DFT results

Crystal  System  Functional  Remark  Defect charge q stable over the whole Al₀.₂₅Ga₀.₇₅N bandgap [e]
interfacial N dangling bond backed by two Si and one Ga, with H added, in Si₃N₄ on the polar faces of Al₀.₂₅Ga₀.₇₅N  1.3 Å into the amorphous Si3N4 from interface 1, the metal face, (0001), of Al0.25Ga0.75N against Si3N4  HSE06  one site in one model; shallow levels aren't counted; a lower structure may be missing; a form with H as a separate proton is probably lower  0.00
Al₂O₃/Al₀.₂₅Ga₀.₇₅N(0001) with Ga_Al near the interface  2.8 Å into the amorphous Al2O3 from interface 1, the Ga face, (0001), of Al0.25Ga0.75N against Al2O3, at a site bonded to 6 O  TASK  one site in one model; shallow levels aren't counted  0.00